DFT results

compound  symmetry  theory  result
PdTeS  C2/m  r2SCAN meta-GGA  elastic stiffness constant C46 9.9 GPa
Pd3Au2Sn2  C2/m  r2SCAN meta-GGA  elastic stiffness constant C44 6.2 GPa; elastic stiffness constant C55 20.3 GPa; elastic stiffness constant C66 36.3 GPa; elastic stiffness constant C15 -12.4 GPa; elastic stiffness constant C25 2.4 GPa; elastic stiffness constant C35 23.0 GPa
In₂(N₂H₆)F₈·2H₂O  P1̄  r2SCAN+rVV10  elastic stiffness constant C44 31.2 GPa; elastic stiffness constant C55 19.3 GPa; elastic stiffness constant C66 25.1 GPa; elastic stiffness constant C14 -4.5 GPa; elastic stiffness constant C15 -6.3 GPa; elastic stiffness constant C16 -11.6 GPa
CaRuIrP2  P3221  r2SCAN meta-GGA  elastic stiffness constant C11 218 GPa; elastic stiffness constant C12 115 GPa; elastic stiffness constant C13 110 GPa; elastic stiffness constant C33 239 GPa; elastic stiffness constant C44 69.1 GPa; elastic stiffness constant C14 1.3 GPa
Ca₂LaAg₂Sn₂  R3̄m  r2SCAN meta-GGA  elastic stiffness constant C11 110 GPa; elastic stiffness constant C12 39.4 GPa; elastic stiffness constant C13 21.2 GPa; elastic stiffness constant C33 55.2 GPa; elastic stiffness constant C44 31.4 GPa; elastic stiffness constant C14 4.0 GPa
Sr₅Ag₂  C2/c  r2SCAN meta-GGA  elastic stiffness constant C46 -1.7 GPa
NbS₃-I  P1̄  r2SCAN+rVV10  elastic stiffness constant C11 141 GPa; elastic stiffness constant C12 20.3 GPa; elastic stiffness constant C13 9.4 GPa; elastic stiffness constant C22 187 GPa; elastic stiffness constant C23 24.3 GPa; elastic stiffness constant C33 51.4 GPa
Pd3PtB2  Pm  r2SCAN meta-GGA  elastic stiffness constant C46 3.1 GPa
Ca₃Pt₃Ga₈  C2/m  r2SCAN meta-GGA  elastic stiffness constant C46 -9.8 GPa
Ba₂NbOS₃  Immm  r2SCAN meta-GGA  elastic stiffness constant C11 191 GPa; elastic stiffness constant C12 51.9 GPa; elastic stiffness constant C13 34.7 GPa; elastic stiffness constant C22 144 GPa; elastic stiffness constant C23 23.4 GPa; elastic stiffness constant C33 128 GPa
Sr₃Mg₂P₄  C2/m  r2SCAN meta-GGA  elastic stiffness constant C46 3.5 GPa
Y₃PdCu₂  Cmmm  r2SCAN meta-GGA  elastic stiffness constant C44 33.9 GPa; elastic stiffness constant C55 34.7 GPa; elastic stiffness constant C66 34.7 GPa
Zr6O2N  Pnnm  r2SCAN meta-GGA  elastic stiffness constant C11 308 GPa; elastic stiffness constant C12 97.0 GPa; elastic stiffness constant C13 94.3 GPa; elastic stiffness constant C22 321 GPa; elastic stiffness constant C23 88.9 GPa; elastic stiffness constant C33 323 GPa
Gd₂W₂O₉  P1̄  r2SCAN meta-GGA  elastic stiffness constant C44 49.3 GPa; elastic stiffness constant C55 60.1 GPa; elastic stiffness constant C66 59.5 GPa; elastic stiffness constant C14 0.8 GPa; elastic stiffness constant C15 -14.5 GPa; elastic stiffness constant C16 -1.0 GPa
Hf₄FeCuP₂  Pm  r2SCAN meta-GGA  elastic stiffness constant C46 13.1 GPa
C₂₀H₂₈MnNa₂O₂₆  C2/m  r2SCAN+U+rVV10  elastic stiffness constant C11 18.9 GPa; elastic stiffness constant C12 6.9 GPa; elastic stiffness constant C13 12.2 GPa; elastic stiffness constant C22 86.5 GPa; elastic stiffness constant C23 16.1 GPa; elastic stiffness constant C33 40.7 GPa